DFT results

At the PBE level, a Te dopant on a Sb site in BaCdSbF in P4/nmm, No. 129 (x_Te = 25%) shows a lattice constant a of 4.786 Å, a lattice constant c of 9.464 Å, a mean distance from the doped site to its 4 nearest neighbours of 3.050 Å and a change in volume per atom of 1.323 %. According to MACE-MPA-0 (machine-learned potential), the (11-20) face of MoSiC₂ in R3m, No. 160 (d_slab = 4.7 Å) has a surface energy of 2.08 J/m2. At the PBEsol level, Ba₂SO in P4/mmm, No. 123 shows a mean electronic relative permittivity of 4.865 and a long-wavelength refractive index (mean over directions) of 2.206. At the PET-OMAD-S+D3(BJ) (machine-learned potential) level, a sheet of Ga2TeSe in P-3m1 (1 layer) shows a cleavage energy of 0.49 J/m2.